formula, symmetry, system, method, remark, ΔEf [eV atom⁻¹]
CdZn4O5, I-4, -, GGA-PBEsol, -, -1.38
MgYRh, P-62m, -, GGA-PBEsol, -, -0.60
Zr8C3N2, C2/m, -, PET-OMat-S (machine-learned potential), -, -1.07
Cs5CuBi2, R-3m, -, r2SCAN+rVV10, -, -0.45
La2YScO6, P21/c, -, r²SCAN, doubtful: it includes the strain energy of another functional's geometry, -3.84
MnFe11Ir4, Pm-3m, -, GGA-PBEsol, -, 0.02
Zn3Cd3SnGe5As12, P1, -, GGA-PBEsol, -, -0.08
ZrTaSnSe6, Cm, "sheet, 1L nanosheet", r2SCAN+D3(BJ), -, -0.86
ZrMo3Hf2Ta2C4N4, C2/m, -, optPBE-vdW, doubtful: it includes the strain energy of another functional's geometry, -0.83
HfZrTaSe6, R3, "sheet, 1L nanosheet", rev-vdW-DF2, -, -1.06
Al5As3Sb2, Imm2, -, PBEsol+D3, doubtful: it includes the strain energy of another functional's geometry, -0.28
Sc5Ru4Au, P4/mmm, -, r2SCAN+SOC, doubtful: it includes the strain energy of another functional's geometry, -0.70
ZrMo2N3, P6_3/mcm, -, r2SCAN+SOC, -, -0.82
Ca3AuIn3Ge2, P-62m, -, r²SCAN, -, -0.68
SrZn11, I41/amd, -, r2SCAN+D4+SOC, doubtful: it includes the strain energy of another functional's geometry, -0.20
AcSbOSe2, P4/nmm, -, r2SCAN+rVV10, -, -1.86
BaSr2CaMg4Co4Ga8, I4/mmm, -, GGA-PBEsol, -, -0.29
Hf2Zr4PtAu3Ni2Al6, Cm, -, SevenNet-l3i5 (machine-learned potential), -, -0.72
NaLiMgZrSe4, P2/m, -, r²SCAN, -, -1.50
Tl2Cu2ZrS4, C2/m, -, PET-MAD-S 1.6 (machine-learned potential), -, -0.93
CaMgTaN3, P2_1/m, -, HSE, -, -1.21
Ni4GeSi3, Cmc2_1, -, r²SCAN, -, -0.41
ZrSe2Cl2, C2/m, -, rev-vdW-DF2, -, -1.43
Li6S2Se, I4/mmm, -, r²SCAN, doubtful: it includes the strain energy of another functional's geometry, -1.51